the silver titanium oxide Ag₂TiO₃ (#15) was studied in HSEsol, where its computed E_g^dir equals 2.71 eV, its volumetric mass density equals 6.59 g/cm^3 and its ΔE vs. competing phases equals 16 meV per atom.

Within HSE06, AlSiTe (R-3m) is found to have a computed E_g^dir of 2.17 eV, a volumetric mass density of 3.52 g/cm^3 and a ΔE vs. competing phases of 7 meV per atom.